Relaxed structures from a DFT study of N on Si's site near the interface of pseudomorphic Si0.75Ge0.25 on Si(001)

They can include metastable forms and reference structures, such as a clean host or a free molecule. Learned potentials proposed many of the starting structures, and made any amorphous part.

A periodic cell (Ge30NSi209, charge -1), relaxed in r2SCAN:
240
Lattice="12.174 0 0 0 12.174 0 0 0 32.9198" pbc="T T T"
Si 7.918 0.591 0.699
Si 11.566 1.845 0.704
Si 3.041 3.023 0.722
Si 6.684 4.279 0.701
Ge 10.345 5.465 0.726
Si 1.831 6.675 0.717
Si 5.474 7.917 0.715
Ge 9.125 9.127 0.723
Ge 0.632 10.3 0.7
Si 4.275 11.555 0.726
Ge 0.018 0.014 2.1
Si 3.664 1.203 2.094
Ge 7.314 2.434 2.098
Si 10.969 3.619 2.122
Si 2.409 4.839 2.075
Si 6.111 6.099 2.07
Si 9.755 7.298 2.132
Si 1.234 8.468 2.12
Si 4.866 9.726 2.102
Si 8.479 10.968 2.101
Si 1.871 0.59 3.483
Si 5.477 1.778 3.479
Si 9.167 3.008 3.501
Si 0.607 4.257 3.477
Ge 4.256 5.478 3.454
Si 7.919 6.693 3.456
Si 11.586 7.877 3.493
Si 3.048 9.114 3.478
Si 6.685 10.33 3.481
Ge 10.316 11.549 3.514
Si 7.314 8.494 4.822
Si 2.473 10.948 4.839
Si 9.728 1.216 4.92
Ge 1.216 2.413 4.886
Ge 4.876 3.606 4.895
Ge 8.541 4.86 4.876
Si 0.01 6.058 4.877
Si 3.622 7.298 4.859
Si 10.98 9.69 4.851
Si 6.099 12.153 4.857
Si 1.833 6.656 6.243
Ge 5.493 7.854 6.227
Ge 9.159 9.046 6.246
Ge 0.629 10.339 6.243
Si 4.272 11.58 6.214
Si 7.9 0.591 6.255
Si 11.546 1.802 6.296
Si 3.037 3.022 6.303
Si 6.717 4.223 6.283
Si 10.392 5.443 6.282
Si 3.664 1.187 7.627
Si 7.321 2.401 7.633
Si 2.441 4.851 7.646
Si 6.095 6.022 7.649
Si 1.217 8.468 7.605
Ge 4.892 9.754 7.622
Si 10.975 3.629 7.668
Si 9.754 7.217 7.677
Ge 8.538 10.924 7.67
Si 0.01 12.171 7.664
Si 1.847 0.597 9.01
Si 5.493 1.795 8.977
Si 9.14 2.995 9.014
Si 0.631 4.245 9.039
Si 4.277 5.407 9.011
Si 7.916 6.614 9.011
Ge 3.013 9.113 9.014
Ge 11.607 7.862 9.071
Si 6.704 10.278 9.064
Si 10.395 11.535 9.054
Si 9.759 1.184 10.388
Si 1.278 2.426 10.378
Si 4.897 3.582 10.371
Si 8.513 4.809 10.376
Ge 3.66 7.241 10.42
Si 10.96 9.718 10.448
Si 2.379 10.947 10.391
Ge 6.122 12.153 10.401
Si 0.103 6.029 10.49
Ge 7.274 8.408 10.473
Si 6.704 4.203 11.749
Si 7.974 0.587 11.79
Ge 11.619 1.784 11.766
Si 3.089 3.013 11.763
Ge 10.338 5.488 11.764
Si 9.126 9.114 11.805
Si 0.619 10.297 11.802
Ge 4.227 11.508 11.781
Si 1.929 6.6 11.925
Si 5.433 7.734 11.916
Si 3.649 1.195 13.137
Si 7.381 2.423 13.116
Ge 11.09 3.685 13.201
Si 9.598 7.278 13.17
Si 1.243 8.484 13.176
Ge 4.833 9.642 13.225
Si 8.524 10.937 13.165
Si 0.028 12.114 13.176
Si 2.832 4.81 13.27
Si 5.84 5.791 13.262
N 4.474 4.891 14.051
Si 1.846 0.582 14.52
Ge 5.503 1.849 14.505
Si 9.162 3.094 14.524
Si 0.841 4.32 14.536
Si 7.731 6.635 14.531
Ge 11.499 7.911 14.517
Si 6.706 10.34 14.548
Si 10.353 11.548 14.519
Si 3.001 9.052 14.649
Si 4.808 3.899 15.554
Ge 9.722 1.229 15.898
Ge 1.232 2.433 15.911
Si 8.52 4.898 15.896
Ge 0.061 6.089 15.947
Si 3.665 7.214 15.926
Si 7.256 8.507 15.915
Si 10.931 9.764 15.924
Si 2.425 10.949 15.901
Si 6.075 12.163 15.903
Si 3.119 3.202 17.145
Si 6.59 4.363 17.124
Si 7.862 0.626 17.277
Si 11.551 1.857 17.299
Si 10.333 5.494 17.273
Si 1.872 6.802 17.327
Si 5.401 7.982 17.271
Si 9.095 9.141 17.259
Si 0.591 10.383 17.272
Si 4.24 11.6 17.26
Si 3.676 1.33 18.541
Si 7.221 2.515 18.539
Si 12.164 0.032 18.636
Si 10.932 3.684 18.642
Si 2.428 4.925 18.614
Si 6.063 6.148 18.592
Si 9.73 7.331 18.631
Si 4.861 9.798 18.648
Si 8.498 10.977 18.631
Si 1.188 8.58 18.668
Si 1.845 0.686 19.938
Si 9.065 3.086 19.944
Si 5.465 1.875 19.969
Si 0.605 4.296 19.978
Si 4.256 5.516 19.977
Si 7.89 6.724 19.973
Si 11.539 7.958 20.009
Si 3.032 9.185 20.001
Si 6.681 10.393 20.01
Si 10.329 11.594 19.988
Si 6.08 0.054 21.349
Si 9.697 1.26 21.322
Si 1.206 2.473 21.339
Si 4.858 3.692 21.344
Si 8.499 4.902 21.34
Si 12.164 6.12 21.346
Si 3.643 7.341 21.345
Si 7.29 8.55 21.348
Si 2.436 11.028 21.331
Si 10.929 9.778 21.366
Si 7.9 0.646 22.717
Si 11.54 1.859 22.686
Si 3.032 3.077 22.706
Si 6.683 4.289 22.713
Si 10.335 5.502 22.701
Si 1.818 6.727 22.708
Si 5.467 7.94 22.712
Si 9.108 9.159 22.723
Si 0.603 10.398 22.695
Si 4.254 11.61 22.71
Si 12.153 0.037 24.064
Si 3.641 1.253 24.076
Si 7.296 2.466 24.081
Si 10.945 3.678 24.068
Si 2.424 4.899 24.073
Si 6.077 6.114 24.076
Si 9.729 7.326 24.071
Si 1.211 8.562 24.061
Si 4.86 9.772 24.068
Si 8.503 10.987 24.08
Si 1.81 0.637 25.431
Si 5.47 1.849 25.44
Si 9.126 3.064 25.441
Si 0.599 4.282 25.433
Si 4.253 5.499 25.437
Si 7.908 6.713 25.438
Si 11.56 7.938 25.428
Si 3.036 9.157 25.431
Si 6.681 10.371 25.441
Si 10.337 11.588 25.437
Si 6.074 0.02 26.805
Si 9.732 1.236 26.806
Si 1.209 2.458 26.802
Si 4.862 3.672 26.803
Si 8.515 4.885 26.805
Si 12.167 6.109 26.797
Si 3.644 7.327 26.794
Si 7.299 8.539 26.798
Si 10.95 9.758 26.798
Si 2.424 10.981 26.794
Si 7.904 0.62 28.166
Si 11.562 1.841 28.169
Si 3.04 3.057 28.166
Si 6.689 4.269 28.168
Si 10.344 5.489 28.164
Si 1.823 6.71 28.16
Si 5.474 7.922 28.158
Si 9.126 9.144 28.163
Si 0.605 10.361 28.161
Si 4.249 11.58 28.166
Si 0.002 0.01 29.528
Si 3.647 1.23 29.534
Si 7.295 2.44 29.534
Si 10.954 3.664 29.536
Si 2.433 4.883 29.527
Si 6.076 6.094 29.527
Si 9.731 7.311 29.524
Si 1.217 8.534 29.526
Si 4.867 9.745 29.52
Si 8.518 10.968 29.53
Si 1.827 0.61 30.899
Si 5.473 1.829 30.905
Si 9.124 3.042 30.895
Si 0.615 4.266 30.894
Si 4.255 5.482 30.901
Si 7.903 6.699 30.886
Si 11.563 7.91 30.881
Si 3.052 9.127 30.89
Si 6.69 10.351 30.889
Si 10.351 11.574 30.888
Si 8.495 4.866 32.245
Si 7.277 8.515 32.248
Si 10.954 9.735 32.227
Si 2.475 10.958 32.248
Si 9.743 1.217 32.266
Si 1.219 2.437 32.262
Si 4.857 3.653 32.271
Si 0.018 6.095 32.252
Si 3.65 7.303 32.272
Si 6.087 12.17 32.265

A periodic cell (Ge30NSi209, charge -1), relaxed in r2SCAN:
240
Lattice="12.174 0 0 0 12.174 0 0 0 32.9198" pbc="T T T"
Si 7.927 0.603 0.7
Si 11.575 1.859 0.701
Si 3.05 3.035 0.718
Si 6.693 4.291 0.7
Ge 10.358 5.485 0.724
Si 1.842 6.69 0.716
Si 5.482 7.929 0.717
Ge 9.132 9.141 0.725
Ge 0.639 10.314 0.7
Si 4.284 11.566 0.724
Ge 0.032 0.034 2.1
Si 3.681 1.22 2.089
Ge 7.331 2.451 2.098
Si 10.991 3.644 2.114
Si 2.43 4.857 2.07
Si 6.128 6.115 2.07
Si 9.773 7.321 2.136
Si 1.252 8.489 2.12
Si 4.88 9.743 2.105
Si 8.493 10.986 2.105
Si 1.889 0.615 3.479
Si 5.491 1.803 3.476
Si 9.189 3.044 3.49
Si 0.629 4.284 3.471
Ge 4.272 5.503 3.454
Si 7.936 6.718 3.457
Si 11.608 7.91 3.497
Si 3.062 9.143 3.485
Si 6.697 10.357 3.485
Ge 10.331 11.579 3.515
Si 7.334 8.523 4.821
Si 2.493 10.984 4.848
Si 6.114 0.013 4.86
Si 9.755 1.264 4.909
Ge 1.248 2.444 4.878
Ge 4.9 3.634 4.894
Ge 8.566 4.889 4.877
Si 0.04 6.088 4.871
Si 3.643 7.327 4.86
Si 11.012 9.73 4.857
Si 7.92 0.662 6.232
Si 1.856 6.692 6.248
Ge 5.511 7.892 6.228
Ge 9.185 9.086 6.235
Si 4.287 11.626 6.229
Si 11.581 1.838 6.284
Si 3.062 3.062 6.305
Si 6.737 4.263 6.284
Si 10.426 5.474 6.272
Ge 0.656 10.39 6.268
Si 3.691 1.243 7.649
Si 7.336 2.45 7.645
Si 1.249 8.508 7.614
Ge 4.914 9.795 7.623
Ge 8.582 11.002 7.617
Si 0.05 0.068 7.69
Si 11.017 3.659 7.655
Si 2.472 4.891 7.652
Si 6.117 6.062 7.651
Si 9.791 7.253 7.656
Si 5.504 1.877 9.016
Si 9.182 3.037 8.992
Si 0.665 4.279 9.042
Si 4.299 5.457 9.026
Si 7.957 6.663 8.983
Ge 3.043 9.144 9.034
Si 6.757 10.381 8.996
Si 10.412 11.591 9.041
Si 1.885 0.685 9.06
Ge 11.632 7.897 9.071
Si 8.554 4.848 10.339
Ge 6.144 0.033 10.39
Si 9.764 1.228 10.386
Si 4.921 3.669 10.433
Ge 7.357 8.532 10.358
Si 10.987 9.771 10.424
Si 2.412 10.999 10.392
Si 1.332 2.529 10.464
Si 0.141 6.057 10.486
Ge 3.72 7.282 10.458
Si 6.761 4.333 11.743
Ge 10.366 5.52 11.744
Si 7.965 0.657 11.806
Ge 11.624 1.813 11.768
Si 5.601 7.839 11.795
Si 9.163 9.173 11.778
Si 0.638 10.345 11.779
Ge 4.253 11.566 11.784
Si 3.134 3.165 11.916
Si 1.955 6.625 11.94
Si 7.312 2.506 13.112
Si 9.71 7.344 13.138
Si 1.262 8.518 13.129
Si 3.625 1.233 13.156
Ge 10.972 3.669 13.191
Si 6.029 6.027 13.158
Ge 4.903 9.663 13.165
Si 8.526 10.98 13.151
Si 0.02 12.13 13.171
Si 2.656 4.934 13.52
Si 7.864 6.716 14.432
Si 1.849 0.511 14.526
Ge 5.415 2.007 14.522
Si 9.081 3.097 14.535
Ge 11.569 7.928 14.504
Si 3.078 8.929 14.541
Si 6.703 10.406 14.543
Si 10.348 11.555 14.516
Si 0.664 4.236 14.553
N 3.672 5.29 15.005
Si 4.596 3.945 15.805
Si 3.59 6.927 15.795
Si 6.03 0.07 15.888
Ge 9.683 1.225 15.895
Ge 1.195 2.359 15.929
Si 8.447 4.93 15.867
Ge 12.14 6.04 15.942
Si 7.274 8.514 15.854
Si 10.926 9.75 15.908
Si 2.451 10.823 15.878
Si 5.41 7.801 17.137
Si 6.555 4.338 17.151
Si 9.085 9.118 17.244
Si 4.23 11.539 17.239
Si 7.834 0.607 17.276
Si 11.512 1.806 17.309
Si 3.022 3.043 17.296
Si 10.253 5.46 17.279
Si 1.813 6.665 17.309
Si 0.591 10.331 17.256
Si 7.199 2.481 18.546
Si 4.821 9.661 18.537
Si 3.625 1.192 18.617
Si 10.898 3.648 18.639
Si 6.056 6.094 18.623
Si 9.697 7.305 18.628
Si 1.19 8.511 18.63
Si 8.472 10.941 18.613
Si 12.142 12.148 18.634
Si 2.379 4.841 18.67
Si 6.638 10.296 19.942
Si 1.793 0.602 19.985
Si 5.441 1.817 19.973
Si 9.041 3.046 19.951
Si 0.548 4.249 20.014
Si 4.228 5.469 19.989
Si 7.876 6.695 19.991
Si 11.531 7.902 19.985
Si 3.021 9.121 19.972
Si 10.302 11.543 19.98
Si 9.681 1.214 21.317
Si 4.837 3.641 21.347
Si 8.482 4.862 21.345
Si 3.623 7.298 21.347
Si 10.921 9.727 21.349
Si 2.413 10.948 21.34
Si 6.053 12.145 21.311
Si 1.177 2.421 21.355
Si 12.134 6.084 21.362
Si 7.267 8.514 21.351
Si 7.875 0.583 22.691
Si 11.513 1.816 22.697
Si 3.009 3.038 22.71
Si 6.663 4.249 22.712
Si 10.309 5.469 22.714
Si 1.797 6.693 22.712
Si 5.446 7.905 22.714
Si 9.097 9.12 22.713
Si 0.581 10.339 22.702
Si 4.236 11.562 22.7
Si 3.629 1.213 24.069
Si 7.278 2.416 24.062
Si 10.928 3.643 24.072
Si 2.41 4.866 24.074
Si 6.061 6.079 24.075
Si 9.709 7.296 24.077
Si 1.192 8.52 24.074
Si 4.846 9.738 24.071
Si 8.498 10.949 24.074
Si 12.141 12.168 24.063
Si 1.799 0.607 25.427
Si 5.457 1.819 25.433
Si 9.105 3.029 25.432
Si 0.585 4.256 25.435
Si 4.238 5.473 25.437
Si 7.888 6.687 25.441
Si 11.541 7.907 25.436
Si 3.022 9.131 25.434
Si 6.673 10.342 25.437
Si 10.326 11.558 25.437
Si 9.726 1.213 26.804
Si 1.204 2.434 26.799
Si 4.856 3.647 26.798
Si 8.503 4.857 26.799
Si 12.157 6.083 26.801
Si 3.637 7.305 26.796
Si 7.29 8.518 26.801
Si 10.942 9.735 26.802
Si 2.418 10.96 26.796
Si 6.071 12.171 26.801
Si 7.899 0.605 28.165
Si 11.556 1.827 28.166
Si 3.035 3.042 28.163
Si 6.681 4.254 28.166
Si 10.332 5.469 28.162
Si 1.815 6.696 28.161
Si 5.466 7.909 28.16
Si 9.118 9.129 28.166
Si 0.599 10.347 28.161
Si 4.246 11.566 28.164
Si 0.002 0.001 29.527
Si 3.65 1.222 29.532
Si 7.297 2.431 29.533
Si 10.954 3.653 29.536
Si 2.434 4.873 29.525
Si 6.076 6.084 29.526
Si 9.73 7.299 29.523
Si 1.218 8.525 29.526
Si 4.868 9.737 29.521
Si 8.518 10.959 29.531
Si 1.829 0.61 30.896
Si 5.475 1.827 30.904
Si 9.125 3.041 30.896
Si 0.616 4.266 30.892
Si 4.257 5.481 30.899
Si 7.902 6.697 30.887
Si 11.563 7.91 30.878
Si 3.053 9.127 30.891
Si 6.691 10.35 30.89
Si 10.351 11.574 30.888
Si 8.505 4.872 32.246
Si 0.029 6.103 32.249
Si 7.284 8.519 32.25
Si 10.961 9.739 32.227
Si 2.482 10.963 32.247
Si 6.096 0 32.265
Si 9.751 1.222 32.266
Si 1.229 2.441 32.259
Si 4.867 3.657 32.269
Si 3.659 7.308 32.272

A periodic cell (Ge30NSi209, net moment 1 μB), relaxed in r2SCAN:
240
Lattice="12.174 0 0 0 12.174 0 0 0 32.9198" pbc="T T T"
Si 7.908 0.596 0.696
Si 11.556 1.85 0.703
Si 3.03 3.03 0.721
Si 6.673 4.283 0.696
Ge 10.335 5.468 0.724
Si 1.821 6.682 0.718
Si 5.462 7.924 0.712
Ge 9.114 9.132 0.721
Ge 0.621 10.307 0.701
Si 4.26 11.565 0.724
Ge -0.001 0.02 2.102
Si 3.643 1.212 2.096
Ge 7.295 2.438 2.093
Si 10.952 3.624 2.121
Si 2.392 4.846 2.074
Si 6.091 6.104 2.062
Si 9.736 7.302 2.127
Si 1.216 8.476 2.12
Si 4.844 9.736 2.095
Si 8.46 10.973 2.098
Si 7.894 6.704 3.446
Si 1.845 0.608 3.488
Si 5.455 1.792 3.477
Si 9.142 3.017 3.495
Si 0.585 4.27 3.476
Ge 4.234 5.492 3.45
Si 11.563 7.886 3.487
Si 3.026 9.133 3.478
Si 6.655 10.349 3.472
Ge 10.291 11.559 3.512
Si 7.27 8.509 4.8
Si 10.949 9.696 4.844
Si 2.449 10.968 4.843
Si 9.691 1.226 4.918
Ge 1.179 2.431 4.894
Ge 4.848 3.62 4.89
Ge 8.506 4.87 4.865
Si 12.154 6.07 4.876
Si 3.592 7.313 4.854
Si 6.07 12.169 4.859
Si 1.801 6.677 6.24
Ge 5.458 7.875 6.221
Ge 9.103 9.071 6.216
Ge 0.598 10.353 6.232
Si 4.245 11.607 6.224
Si 7.862 0.617 6.263
Si 11.494 1.823 6.298
Si 3.008 3.043 6.3
Si 6.683 4.245 6.28
Si 10.348 5.459 6.269
Si 12.139 0.009 7.646
Si 3.634 1.22 7.638
Si 7.277 2.432 7.644
Si 2.403 4.871 7.64
Si 6.05 6.043 7.645
Si 9.677 7.241 7.635
Si 1.188 8.491 7.603
Ge 4.861 9.772 7.622
Si 10.898 3.65 7.672
Ge 8.499 10.937 7.66
Si 1.801 0.606 8.985
Si 5.456 1.85 9.005
Si 0.575 4.257 9.002
Si 4.234 5.435 9.013
Si 7.863 6.637 9.01
Ge 11.514 7.915 8.998
Ge 2.99 9.132 9.024
Si 10.349 11.562 9.041
Si 9.061 3.046 9.059
Si 6.669 10.302 9.065
Si 1.206 2.428 10.338
Ge 6.099 0.015 10.39
Si 9.704 1.205 10.381
Si 4.84 3.64 10.413
Si 8.385 4.862 10.445
Si 12.138 6.068 10.367
Ge 3.634 7.255 10.439
Si 10.928 9.748 10.428
Si 2.359 10.981 10.388
Ge 7.25 8.431 10.475
Ge 11.569 1.781 11.75
Si 2.997 3.019 11.727
Ge 10.28 5.504 11.746
Si 7.93 0.626 11.799
Si 1.748 6.664 11.761
Si 9.11 9.149 11.801
Si 0.596 10.321 11.784
Ge 4.206 11.586 11.774
Si 6.562 4.303 11.899
Si 5.419 7.779 11.941
Si 2.31 4.812 13.026
Si 7.307 2.457 13.134
Si 1.239 8.494 13.13
Si 3.602 1.256 13.151
Ge 10.93 3.647 13.166
Si 9.673 7.329 13.155
Ge 4.873 9.726 13.188
Si 8.521 10.977 13.164
Si 0.011 12.123 13.166
Si 5.886 6.011 13.511
Si 1.852 0.513 14.515
Ge 5.426 1.998 14.524
Si 9.078 3.085 14.544
Si 0.635 4.222 14.504
Ge 11.551 7.923 14.515
Si 3.083 8.945 14.543
Si 10.356 11.556 14.521
Si 7.883 6.724 14.565
Si 6.713 10.418 14.56
N 4.714 5.634 14.887
Si 4.909 4.046 15.787
Si 3.908 7.032 15.772
Si 6.069 0.087 15.906
Ge 9.737 1.236 15.903
Ge 1.268 2.394 15.897
Si 8.555 4.919 15.923
Ge 0.067 6.051 15.914
Si 7.342 8.58 15.92
Si 10.973 9.769 15.918
Si 2.485 10.845 15.882
Si 3.14 3.171 17.182
Si 1.997 6.642 17.194
Si 4.271 11.571 17.246
Si 7.893 0.621 17.291
Si 11.59 1.832 17.299
Si 6.726 4.319 17.267
Si 10.38 5.473 17.294
Si 5.526 7.92 17.254
Si 9.167 9.152 17.283
Si 0.647 10.344 17.257
Si 3.705 1.286 18.549
Si 7.311 2.466 18.623
Si 9.78 7.315 18.634
Si 1.313 8.494 18.558
Si 4.893 9.75 18.611
Si 8.539 10.971 18.64
Si 0.036 12.172 18.628
Si 10.981 3.655 18.654
Si 2.469 4.873 18.651
Si 6.141 6.124 18.653
Si 1.876 0.659 19.944
Si 11.642 7.906 19.949
Si 5.497 1.841 19.981
Si 9.143 3.054 19.994
Si 0.636 4.271 20.002
Si 4.302 5.495 19.997
Si 7.961 6.715 20.013
Si 3.078 9.143 19.977
Si 6.717 10.347 19.989
Si 10.378 11.574 19.989
Si 6.106 0.008 21.341
Si 11.005 9.735 21.324
Si 2.47 10.99 21.317
Si 9.759 1.224 21.351
Si 1.245 2.443 21.351
Si 4.894 3.663 21.355
Si 8.549 4.878 21.364
Si 0.031 6.099 21.354
Si 3.681 7.32 21.352
Si 7.334 8.535 21.365
Si 7.933 0.612 22.709
Si 11.587 1.836 22.71
Si 3.066 3.055 22.716
Si 6.719 4.266 22.72
Si 10.377 5.489 22.718
Si 1.854 6.71 22.715
Si 5.504 7.922 22.719
Si 9.174 9.137 22.705
Si 0.642 10.372 22.69
Si 4.283 11.576 22.705
Si 0.017 0.008 24.071
Si 3.67 1.224 24.074
Si 7.324 2.435 24.077
Si 10.979 3.659 24.078
Si 2.453 4.88 24.078
Si 6.105 6.092 24.08
Si 9.761 7.312 24.078
Si 1.24 8.543 24.066
Si 4.888 9.75 24.074
Si 8.549 10.961 24.07
Si 1.841 0.617 25.436
Si 5.494 1.829 25.438
Si 9.149 3.047 25.438
Si 0.627 4.27 25.442
Si 4.277 5.484 25.441
Si 7.932 6.701 25.439
Si 11.586 7.927 25.435
Si 3.06 9.142 25.437
Si 6.717 10.352 25.433
Si 10.367 11.574 25.439
Si 6.099 0.001 26.8
Si 9.752 1.223 26.806
Si 1.23 2.441 26.804
Si 4.881 3.653 26.801
Si 8.531 4.87 26.802
Si 0.012 6.097 26.802
Si 3.661 7.311 26.799
Si 7.317 8.525 26.8
Si 10.968 9.746 26.803
Si 2.445 10.965 26.801
Si 7.92 0.612 28.165
Si 11.577 1.834 28.169
Si 3.055 3.047 28.167
Si 6.702 4.26 28.166
Si 10.356 5.48 28.163
Si 1.836 6.703 28.165
Si 5.487 7.914 28.16
Si 9.139 9.136 28.166
Si 0.619 10.353 28.165
Si 4.269 11.569 28.166
Si 0.008 0.003 29.528
Si 3.656 1.221 29.533
Si 7.302 2.432 29.532
Si 10.96 3.656 29.536
Si 2.44 4.874 29.527
Si 6.082 6.085 29.526
Si 9.736 7.303 29.524
Si 1.223 8.526 29.529
Si 4.874 9.736 29.522
Si 8.524 10.961 29.531
Si 1.829 0.61 30.896
Si 5.476 1.827 30.904
Si 9.126 3.04 30.893
Si 0.617 4.265 30.895
Si 4.257 5.48 30.9
Si 7.904 6.696 30.885
Si 11.564 7.908 30.881
Si 3.054 9.127 30.892
Si 6.691 10.35 30.89
Si 10.353 11.573 30.888
Si 8.49 4.864 32.242
Si 7.271 8.514 32.246
Si 10.948 9.734 32.227
Si 2.466 10.959 32.247
Si 9.738 1.217 32.265
Si 1.215 2.435 32.261
Si 4.851 3.651 32.269
Si 0.013 6.094 32.253
Si 3.643 7.303 32.271
Si 6.08 12.17 32.265
